Computed values

rhombohedral Na2TaBiO6 (space group No. 146) by DFT (PBEsol) → average electron effective mass 0.49 mₑ
tetragonal Fe2Ga (space group No. 140) by HSE06 hybrid DFT → magnetization M 1.91 μB/atom